Computed values

Within WC, a (110)-oriented surface of orthorhombic HfReS2Te2 (space group Imm2, #44) (film thickness 10.5 Å) (remark: doubtful: it includes the strain energy of another functional's geometry) is found to have a surface energy σ of 0.53 J m⁻².
The (110) surface of IrSn4 (space group Ccce) (8.5 Å film) was studied in RPBE (remark: doubtful: it includes the strain energy of another functional's geometry), where its surface energy σ equals 0.64 J m⁻².
A (11-20)-oriented surface of rhombohedral ordered In0.5Ga0.5P0.5Sb0.5 (space group R3m, #160) (film thickness 4.2 Å) was studied in LDA (remark: doubtful: it includes the strain energy of another functional's geometry), where its surface energy σ equals 0.58 J m⁻².
A (100)-oriented surface of lautite (CuAsS) (film thickness 22.5 Å) was studied in PBEsol, where its surface energy σ equals 0.49 J m⁻².
A (11-20)-oriented surface of trigonal ordered InP0.5Sb0.5 (space group P3m1, #156) (film thickness 4.4 Å) was studied in PET-OMat-S (machine-learned potential), where its surface energy σ equals 0.29 J m⁻².
As measured, TaC (phase not stated) has a mean surface energy of 1.29 J/m² (1373 K). A (110)-oriented surface of zincblende tantalum carbide (film thickness 6.7 Å) was studied in LDA, where its surface energy σ equals 2.54 J m⁻².
A (100)-oriented surface of orthorhombic VWN2 (space group Imm2, #44) (film thickness 4.2 Å) was studied in r²SCAN (remark: doubtful: it includes the strain energy of another functional's geometry), where its surface energy σ equals 3.05 J m⁻².
A (0001)-oriented surface of hexagonal WPb2 (space group P6_222, #180) (film thickness 5.1 Å) was studied in PET-OMAD-S (machine-learned potential), where its surface energy σ equals 0.57 J m⁻².
The (010) surface of BaSnS2 (space group P21/c) (5.9 Å film) was studied in LDA, where its surface energy σ equals 0.29 J m⁻².
A (100)-oriented surface of tetragonal potassium tetrafluorogallate (KGaF4) (space group I-4m2, #119) (film thickness 11.2 Å) was studied in PET-MAD-S 1.6 (machine-learned potential), where its surface energy σ equals 0.11 J m⁻².
Within PBE, a (010)-oriented surface of monoclinic PdNiGe2 (space group P2_1/m, #11) (film thickness 5.2 Å) (remark: doubtful: it includes the strain energy of another functional's geometry) is found to have a surface energy σ of 1.29 J m⁻².
The (11-20) surface of WC-type NbN (space group P-6m2) (10.2 Å film) was studied in r²SCAN, where its surface energy σ equals 3.18 J m⁻².
Within PBEsol, the (110) surface of Pb2SeTe (space group Pmc21) (15.9 Å film) (remark: doubtful) is found to have a surface energy σ of 0.15 J m⁻².
The (100) surface of TaPO5 (space group P4/nmm) (16.2 Å film) was studied in PET-MAD-S 1.6 (machine-learned potential), where its surface energy σ equals 1.46 J m⁻².
Within PBEsol, the (11-20) surface of InAlN2 (space group P3m1) (6.6 Å film) is found to have a surface energy σ of 1.53 J m⁻².
Within MACE-MPA-0 (machine-learned potential), a (100)-oriented surface of monoclinic CoNiSi4 (space group C2/m, #12) (film thickness 6.2 Å) is found to have a surface energy σ of 1.30 J m⁻².
A (100)-oriented surface of monoclinic Au5Ag (space group C2/m, #12) (film thickness 21.5 Å) was studied in WC (remark: doubtful: it includes the strain energy of another functional's geometry), where its surface energy σ equals 1.01 J m⁻².
Within vdW-DF-cx, a (110)-oriented surface of B2 TiRu (film thickness 12.9 Å) (remark: doubtful: it includes the strain energy of another functional's geometry) is found to have a surface energy σ of 3.03 J m⁻².
Within PBE, a (010)-oriented surface of orthorhombic ordered PdGe0.5Si0.5 (space group Pmn2_1, #31) (film thickness 11.6 Å) is found to have a surface energy σ of 1.22 J m⁻².
As measured, Ti (phase not stated) has a mean surface energy of 1.69 J/m² (at melting point). The (0001) surface of Ti (space group P6/mmm) (3.7 Å film) was studied in PBE (remark: doubtful: it includes the strain energy of another functional's geometry), where its surface energy σ equals 1.85 J m⁻².
Within LDA, a (100)-oriented surface of tetragonal hafnia (film thickness 5.3 Å) is found to have a surface energy σ of 2.12 J m⁻².
Within MACE-MPA-0+D3(BJ) (machine-learned potential), a (010)-oriented surface of monoclinic BaPSe3 (space group P2_1/c, #14) (film thickness 4.1 Å) is found to have a surface energy σ of 0.53 J m⁻².
Within PBEsol, the (010) surface of TiSi2 (space group Immm) (5.1 Å film) (remark: doubtful: it includes the strain energy of another functional's geometry) is found to have a surface energy σ of 2.09 J m⁻².
Within r²SCAN, a (010)-oriented surface of orthorhombic TiGeO4 (space group Cmmm, #65) (film thickness 9.8 Å) is found to have a surface energy σ of 1.30 J m⁻².